| formula | space group | functional | result |
|---|---|---|---|
| Rh2O3(II)-type Fe2O3 | - | r2SCAN+U+rVV10 | largest altermagnetic band splitting 0.27 eV; avg. altermagnetic splitting ΔE_avg 0.044 eV; altermagnetic (AM) stabilisation energy ΔE = min(E_non-AM) − min(EAM) 43.7 meV per magnetic atom |
| hexagonal TbRhIn | P-62m | DFT (PBE) | crystal density 9.66 g/cm³; electronic density of states at the Fermi level N(EF) 0.67 per eV per atom |
| monoclinic TlWCl6 | Cm | r2SCAN meta-GGA | magnetic moment 0.00 μ_B/atom |
| hexagonal Th7Hg3 | P63mc | DFT-LDA | crystal density 12.78 g/cm³; electronic density of states at the Fermi level N(EF) 1.21 per eV per atom |